Computed values

r²SCAN+rVV10 predicts that Pb6LaO7Br (space group Cmcm) has an electron effective mass of 0.38 mₑ.

r²SCAN+rVV10 predicts that Cs<sub>3</sub>P<sub>2</sub>Cl<sub>9</sub> (space group No. 164) has an electron effective mass of 0.62 mₑ.

r²SCAN+rVV10 gives ordered Cs<sub>0.5</sub>K<sub>0.5</sub>Au<sub>2</sub>P (space group No. 119) an electron effective mass of 0.22 mₑ.

r2SCAN gives Rb<sub>3</sub>MoO<sub>3</sub>F<sub>3</sub> (space group No. 146) an electron effective mass of 4.70 mₑ.

r2SCAN predicts that ordered K<sub>0.25</sub>Na<sub>0.75</sub>AlGeO<sub>4</sub> (space group No. 4) has an electron effective mass of 0.46 mₑ.

r²SCAN+rVV10 predicts that NaLi2VSe4 (space group I-42m) has an electron effective mass of 1.80 mₑ.

r²SCAN+U gives AgNiCl2F3 (space group C2/c) an electron effective mass of 4.20 mₑ.

r²SCAN+rVV10 gives SrIn<sub>2</sub>NpBr<sub>8</sub> (space group No. 10) an electron effective mass of 30.00 mₑ.

r²SCAN+rVV10 predicts that Rb<sub>4</sub>Te<sub>2</sub>S<sub>5</sub> (space group No. 8) has an electron effective mass of 0.81 mₑ.

r²SCAN+rVV10 predicts that Tc(SO<sub>4</sub>)<sub>2</sub> (space group No. 15) has an electron effective mass of 41.00 mₑ.

r²SCAN+rVV10 gives KAgSiAs<sub>2</sub> (space group No. 67) an electron effective mass of 0.52 mₑ.

r2SCAN gives SZO (space group No. 63) an electron effective mass of 0.64 mₑ.

r²SCAN+U predicts that NiAu<sub>2</sub>AlO<sub>6</sub> (space group No. 15) has an electron effective mass of 3.40 mₑ.

r2SCAN predicts that RbTa3O6(SeO3)2 (space group P-3m1) has an electron effective mass of 1.20 mₑ.

r²SCAN+rVV10 predicts that (NH4)4(HTeOF3)(HTeSO5F3)(SO4) (space group P1) has an electron effective mass of 4.50 mₑ.

r²SCAN+rVV10 predicts that K<sub>2</sub>Bi<sub>2</sub>PaS<sub>6</sub> (space group No. 12) has an electron effective mass of 1.30 mₑ.

r²SCAN+rVV10 predicts that Tl5IF4 (space group C2/m) has an electron effective mass of 0.32 mₑ.

r2SCAN gives KSr<sub>3</sub>IrO<sub>6</sub> (space group No. 167) an electron effective mass of 6.40 mₑ.

r²SCAN+rVV10 gives (ClO<sub>2</sub>)BF<sub>4</sub> (space group No. 9) an electron effective mass of 7.50 mₑ.

r2SCAN gives SrTiF6 (space group R-3) an electron effective mass of 19.00 mₑ.

r²SCAN+rVV10 predicts that C<sub>2</sub>H<sub>3</sub>N<sub>3</sub>O<sub>5</sub>SZn<sub>2</sub> (space group No. 62) has an electron effective mass of 4.10 mₑ.

r²SCAN+rVV10 gives ZnInSbF<sub>6</sub> (space group No. 143) an electron effective mass of 0.78 mₑ.

r2SCAN gives barium monoaluminate (space group No. 40) an electron effective mass of 0.48 mₑ.

r2SCAN gives Mg2ScO2(BO3) (space group Pbam) an electron effective mass of 1.80 mₑ.

r²SCAN+U gives Sr2CrHfO6 (space group I4/m) an electron effective mass of 0.76 mₑ.

r²SCAN+U+rVV10 predicts that TlSnVCl6 (space group P312) has an electron effective mass of 3.80 mₑ.

r²SCAN+U predicts that Mg30CoAlO32 (space group P4/mmm) has an electron effective mass of 0.38 mₑ.

r2SCAN predicts that beta′-gadolinium molybdate has an electron effective mass of 3.10 mₑ.

r2SCAN gives Zr<sub>3</sub>O<sub>3</sub>N<sub>2</sub> (space group No. 8) an electron effective mass of 0.97 mₑ.

r²SCAN+U gives Mg30AlTiO32 (space group P4/mmm) an electron effective mass of 0.37 mₑ.

r2SCAN gives CsRb<sub>3</sub>P<sub>2</sub>O<sub>7</sub> (space group No. 12) an electron effective mass of 0.45 mₑ.

r²SCAN+rVV10 predicts that C<sub>4</sub>H<sub>10</sub>N<sub>2</sub>O (space group No. 14) has an electron effective mass of 5.30 mₑ.